First-principles data

Ca2LaSnN (P4/mmm)
functional: r2SCAN+rVV10
net magnetization: 0.00 μ_B/atom

Sb10Se3 (R-3m, rhombohedral)
functional: r2SCAN+D4
net magnetization: 0.00 μ_B/atom

Pt5SbTi (P4/mmm, tetragonal)
functional: DFT (r2SCAN)
net magnetization: 0.00 μ_B/atom

Ba12O5Si3 (Ia-3d, cubic)
functional: r2SCAN+rVV10
remark: the magnetic order is undecided
net magnetization: 0.04 μ_B/atom

CrGeO6Sb (P4_2nm, tetragonal)
functional: r2SCAN+U
net magnetization: 0.00 μ_B/atom

TlPdF6 (P-1)
functional: r2SCAN+rVV10
net magnetization: 0.00 μ_B/atom

AsPd6Sr2 (Fm-3m, cubic)
functional: DFT (r2SCAN)
net magnetization: 0.00 μ_B/atom

Mg8PdPt2 (Immm, orthorhombic)
functional: DFT (r2SCAN)
net magnetization: 0.00 μ_B/atom